First-principles data

Cs3Tb2TmS6 in C2/m
functional: r2SCAN+rVV10
b-axis hole mass mh,b: 0.69 mₑ
effective hole mass parallel to a: 0.70 mₑ
effective mass of holes along c*: 4.9 mₑ

Na2HfGeSe4 in P2/m
functional: DFT (r2SCAN)
hole mass 6° off the a-axis: 0.25 mₑ
b-axis hole mass mh,b: 1.1 mₑ
effective mass of holes at 6° to the ab-plane normal: 4.7 mₑ

In3SBr7 in P3m1
functional: r2SCAN+rVV10
effective hole mass parallel to the ab plane: 7.0 mₑ
effective hole mass along the crystallographic c axis: 2.7 mₑ

CsK(ClO4)2 in R-3m
functional: DFT (r2SCAN)
effective hole mass parallel to the ab plane: 18 mₑ
effective hole mass along the crystallographic c axis: 15 mₑ